At the ωB97M-V/SMD//B3LYP-D4 level, aqueous-phase Ge–H bond breaking by F⁻ attack on a Ge(GeH$_{3}$)$_{2}$(OH)–H cluster representing germanium (extra explicit H2O: 3, etchant: 1 mol/L, pathway: direct, no adduct) (remark: this method missed its lab check; the change with temperature is unreliable; rough, as its top isn't a saddle; ωB97M-V's barriers for Ge and SiGe are far above those from measured etch rates) shows an activation free energy at 80 °C (largest rise from the reactants or any earlier minimum) of 157.2 kJ/mol and a base-10 logarithm of the per-bond Eyring rate in s⁻¹ at 80 °C and an etchant concentration of 1 mol L⁻¹ of -10.4.
According to rev-vdW-DF2, an ordered monolayer of the phosphonic acid C4H11O3P (R-PO(OH)2 → RPO3H* + ½ H2, R = butyl) on adsorbate-free Cu(100) surface (molecules packed at 5.26 per nm², 2 to a cell) (remark: a proton has passed between the heads, so the equation gives their average form) has a number of gauche torsions along the tails, N$_{g}$ of 0 per cell, a number of adsorbate–surface bonds averaged over the molecules of 2.5 per molecule and a mean d(O_mol–Cu_surf) of 2.03 Å.
At the r²SCAN+rVV10 level, a surface O atom (bonded to Si, and to Mo of the adsorbate; 0.3 Å below the adsorbate-free surface's top heavy atom) beside the adsorbed product of the step O-SiMe3* + MoO2Cl2 → O-MoO2Cl* + SiMe3Cl (earlier: SiMe3(NMe2) binds at O-H and loses NMe2 as HNMe2) on α-cristobalite SiO2(101) with 4.9 single silanols per nm² (coverage 0.61 per nm²) (remark: the product may have lower forms) shows a bonded O–Si distance of 1.63 Å and an O–Mo(ads) bond length of 1.86 Å.
At the HSE level, Co in an interstitial position in alpha-Ga$_{2}$O$_{3}$ (space group R-3c, rhombohedral) (remark: a lower state may be missing; this method missed its lab check on levels) shows a zero-phonon line energy E$_{ZPL}$ for capture of a hole by the defect with charge +1 of 3.70 eV, a structural relaxation energy after a defect of charge +1 captures a hole of 1.21 eV, a mean energy of the phonons coupled to hole capture by a centre of charge +1 of 65 meV, a Huang–Rhys factor (lower bound) for hole capture in the +1 charge state of 18.6, a classical activation barrier to radiationless hole capture at a centre of charge +1 of 1.27 eV and a peak photon energy emitted if hole capture by the +1 charge state is radiative of 2.48 eV.
According to r²SCAN, B in an interstitial position in Si (spin magnetic moments of 0 and 1 μB in charge states +1 and 0, respectively) (remark: one charge is never the lowest (negative U); such values missed their lab check) has an E(q = +1, R$_{eq}$ of q = 0) − E(q = +1, R$_{eq}$ of q = +1) of 0.64 eV, a Huang–Rhys factor in charge state +1, starting from the geometry of charge state 0 of 22, an accepting-mode phonon energy ħΩ for charge state +1, along the +1/0 configuration coordinate of 29 meV and an accepting-mode phonon energy ħΩ for charge state 0, along the +1/0 configuration coordinate of 21 meV.
According to optB88-vdW//rev-vdW-DF2, the reaction HCO* → CH* + O* on Al/Co-terminated CoAl(110) (remark: the same calculation in rev-vdW-DF2 missed its lab check) has a transition-state energy relative to the adsorbed reactant of 0.45 eV.
According to rev-vdW-DF2, atomic H adsorbed on Ru(0001) precovered with 0.6 cymene per nm² (1.59 nm² cell, cymene: p-cymene) (remark: this method missed its lab check on clean surfaces) has a formation energy relative to H$_{2}$(g) of -0.56 eV.
At the PBE0-D3(BJ) level, the gas-phase reaction Ti(tBu)Cl3 → TiCl3 + tBu shows a bond-breaking enthalpy at 298 K of 179.3 kJ/mol and an entropy of reaction at 298 K and 1 bar of 191 J/(mol K).